Compound & Symmetry & Functional & Mean density of states in a window of roughly ±0.2 eV centred on E$_F$ [states/eV per atom] & Largest single-site spin moment (m$_{max}$) [Bohr magnetons] & Magnitude of the largest atomic orbital magnetic moment [Bohr magnetons] \\
\hline
TiTa$_4$CN$_4$ & P3m1 & PBEsol+SOC & 0.395 & 0.419 & 0.015 \\